DFT results

With DD-PBE0 on HSE06 geometries, we obtain for the complex formed by a H interstitial defect and Y incorporated on the Zr sublattice (H(i)–Y(Zr)) in monoclinic zirconium(IV) oxide in P2_1/c, No. 14 (charge -1, spin 1/2, about C1 symmetry, nucleus: Zr with 7 O at 2.08 to 2.26 Å, 3.24 Å from the atom with the most spin) (remark: hardly checked against measurements for such a metal; this charge is never the stable one; the orbital term is left out, and may be large; the isotropic part lacks core polarization) an anisotropic component (A∥ − A_iso)/2 of the ⁹¹Zr hyperfine tensor of -6.28 MHz.